Calculations on the c-sodium tetrathioantimonate (001) surface (7.1 Å film) with DFT-r2SCAN yield a surface energy γ of 0.25 J/m^2.
With PET-OMat-S (machine-learned potential), we obtain for the ScMnNi2P2 (010) surface [Pmc21, No. 26] (6.9 Å film) a surface energy γ of 1.57 J/m^2.
With DFT-PBEsol, we obtain for the rutile titania (001) surface [P42/mnm, No. 136] (5.9 Å film) (remark: doubtful: it includes the strain energy of another functional's geometry) a surface energy γ of 1.13 J/m^2. As measured, TiO2 (rutile, P42/mnm) has a mean surface energy of 2.2 J/m² (anhydrous surface).
Calculations on the rutile stannic oxide (001) surface [P42/mnm, No. 136] (8.0 Å film) with rigid-ion Morse (force field) yield a surface energy γ of 2.57 J/m^2.
With SevenNet-0 (machine-learned potential), we obtain for the (10-11) surface of Sc2O3 [P-3m1] (10.3 Å film) a surface energy γ of 1.45 J/m^2.
Calculations on the YTaGa6 (100) surface [I4mm, No. 107] (4.0 Å film) with DFT-PBE (remark: doubtful: the cells may differ in a second way, such as a distortion that only some of them made, so their differences needn't come from the stated change) yield a surface energy γ of 1.05 J/m^2.
With r²SCAN+rVV10, we obtain for the caesium hexafluorosilicate (110) surface [Fm-3m, No. 225] (6.3 Å film) a surface energy γ of 0.25 J/m^2.
With MACE-MPA-0 (machine-learned potential), we obtain for the (110) surface of CoCuAl2 [P4/mmm] (10.2 Å film) a surface energy γ of 1.47 J/m^2.